In the lab, GeTe (R3m) at ambient pressure shows an optical gap of 0.8 eV (crystalline, approximate absorption edge, probably Burstein-shifted above the true gap). Within HSEsol, β-germanium(II) telluride (at 2 GPa) (remark: doubtful: the result may have an error that comes from the set-up or the analysis) is found to have a computed electronic band gap of 0.31 eV.
MnFe₄Ni₃ [Pmm2, No. 25] was studied in AM05 (remark: doubtful: it includes the strain energy of another functional's geometry), where its formation energy per atom equals 0.02 eV atom⁻¹.
LaIrSi₂ [Cmcm, No. 63] was studied in optB88-vdW (remark: doubtful: it includes the strain energy of another functional's geometry), where its formation energy per atom equals -0.91 eV atom⁻¹.
Within r²SCAN, MgIn₂HfO₆ [R-3, No. 148] is found to have an average volume per atom of 12.4 Å^3/atom.